Mo2N in I41/amd, +2% uniaxial strain along [001]; DFT (LDA); mean transverse normal strain -0.512 %
Pb₂ZrSnO₆ in P4mm, -1.2% uniaxial strain along [001]; DFT-PBEsol; mean transverse normal strain 0.319 %
ZrPtSe₄ in P-3m1, -3% uniaxial strain along [11-20]; PBE+D3(BJ); mean transverse normal strain 0.785 %
BaPbSn₂O₆ in P4/mmm, -0.8% uniaxial strain along [110]; DFT (r2SCAN); mean transverse normal strain 0.205 %